Simulation summary

According to r²SCAN+rVV10, non-crystalline NbTaOx (Nb:Ta = 67:33) (remark: a learned potential made the glass) has a P-wave velocity VP of 4.02 km/s and a transverse sound velocity of 2.21 km/s.